First-principles data

| Formula | Symmetry | Method | Result |
|---|---|---|---|
| monoclinic Sr₄BiSe₂I | P2/m | r2SCAN+rVV10 | effective hole mass parallel to b 0.15 mₑ; hole mass along an axis tilted 13° from [101] 1.5 mₑ; hole mass along an axis tilted 13° from [101̄] 2.8 mₑ |
| rhombohedral Na₄La₃BiS₈ | R3̄m | r2SCAN+rVV10 | effective mass of holes in the a–b plane 0.82 mₑ; effective mass of holes in the c direction 2.0 mₑ |
| orthorhombic CaCN₂ | Pnma | r2SCAN | effective mass of holes in the c direction 0.93 mₑ; effective hole mass parallel to b 0.95 mₑ |
| YBi2O4F | P4/mmm | r2SCAN | effective mass of holes in the a–b plane 2.4 mₑ; effective mass of holes in the c direction 0.56 mₑ |
| triclinic VCl₃ | P1̄ | r2SCAN+U+rVV10 | hole mass along an axis tilted 5° from [11̄0] 4.2 mₑ; hole effective mass at 19 degrees from the direction perpendicular to the ab plane 9.8 mₑ |
| monoclinic BaW₂O₆ | C2/m | r2SCAN+U | hole band mass in a direction inclined at 43° to [001] 2.1 mₑ; effective hole mass parallel to b 7.7 mₑ; hole effective mass mh* at 43° from the (100) normal 14 mₑ |
| monoclinic BaBeUN₃ | P2₁/m | r2SCAN | hole effective mass at 3 degrees from the direction perpendicular to the ab plane 23 mₑ; hole mass 3° off the a-axis 36 mₑ |
| Rb2O2 | Cmce | r2SCAN | effective hole mass parallel to b 7.4 mₑ; effective hole mass parallel to a 11 mₑ; effective mass of holes in the c direction 21 mₑ |